At the PET-MAD-S 1.6 (machine-learned potential) level, Cs2NaBr3 (P-3m1) shows an elastic stiffness constant C44 of 11.20 GPa.
At the GGA-PBEsol level, Sn3SiGe4 (P3m1) (-3.6% biaxial strain in the (11-20) plane, other dimensions held) shows an average nearest-neighbor distance of 2.463 Å, a shortest Sn nearest-neighbour distance of 2.546 Å and a largest Sn–ligand distance in the first coordination shell of 2.739 Å.
At the SevenNet-0 (machine-learned potential) level, O5 Sn1 W1 (Amm2) shows a lowest optical-branch frequency at the BZ center (negative for an imaginary mode) of -59.61 1/cm.
At the DFT-LDA level, B2 Co1 Fe1 (I-4m2) (-0.75% (001) biaxial strain) shows an electronic density of states near the Fermi level (within about 0.2 eV) of 0.612 states/eV per atom, a degree of spin polarisation around EF of -43.43 % and a maximum atom-resolved spin moment of 1.444 Bohr magnetons.
According to revPBE, alpha-Zr (P63/mmc) has an electronic density of states near the Fermi level (within about 0.2 eV) of 1.017 states/eV per atom and an average Fermi velocity of 3.289 10⁵ m/s.
At the GGA-PBEsol level, TiWCS (P-6m2) shows an electronic density of states near the Fermi level (within about 0.2 eV) of 0.419 states/eV per atom.
According to PET-MAD-S 1.6 (machine-learned potential), NbNi3 (Pmmn) (-3% biaxial strain in the (001) plane) has a strain energy per atom of 25.44 meV atom⁻¹ and a mean in-plane normal stress in the tension-positive convention of -11.74 GPa.
At the RPBE level, Ag1 Ga1 S1 Se1 (Pc) (ordered P1 structure with 50% unlike-atom pairs) shows a me* of 0.11 mₑ.